First-principles data

| compound | symmetry | method | result | experiment |
|---|---|---|---|---|
| GaAsO₄ | P2/c | r²SCAN | crystal density 6.18 g/cm3; cohesive energy (E_coh) 4.46 eV atom⁻¹ | GaAsO4 (hexagonal, P3121): density = 4.2 g/cm³ |
| wolframite-type MnMoO₄ | P2/c | HSE06, on the structure from r2SCAN+U, of the electrons alone, at long wavelengths | birefringence 0.223; n 2.351 | MnMoO4 (C2/m): refractive index = 2.11 (mean index, strongly birefringent) |
| Sc2TiN3 | P-3m1 | r²SCAN | crystal density 4.68 g/cm3; energy relative to the most stable decomposition products 1 meV/atom; cohesive energy (E_coh) 6.61 eV atom⁻¹; density of states at the Fermi level 0.22 per eV per atom | - |
| HfMn₆Ga₂Sn₄ | P6/mmm | r²SCAN | net magnetic moment μ 1.6 μB/atom | - |
| SiSeS | Ima2 | HSE06 | calculated bandgap 3.2 eV | - |
| Y₂ScN₃ | P3̄m1 | r²SCAN | lattice thermal conductivity along the a axis at 300 K from the Boltzmann transport equation with r2SCAN 12.10 W/mK; BTE-calculated b-direction phonon thermal conductivity κ_ph at 300 K in r2SCAN 12.10 W/mK; lattice thermal conductivity along the c axis at 300 K (BTE, r2SCAN) 11.20 W/mK; thermal-conductivity-weighted median phonon mean free path at 300 K from r2SCAN BTE calculations 19.8 nm; average lattice thermal conductivity κ_L at 300 K without isotope scattering (Boltzmann transport equation, r2SCAN) 11.81 W/mK; four-phonon scattering rate of heat-carrying phonons normalized to their total rate at 300 K (Boltzmann equation, r2SCAN functional) 9.0 % | - |
| Ta₈Ir(112̄3) | R3̄ | r2SCAN+rVV10 | WF 4.8 eV | - |
| LaMn₄Al₈(110) | I4/mmm | r²SCAN | surface energy σ 1.5 J m-2 | - |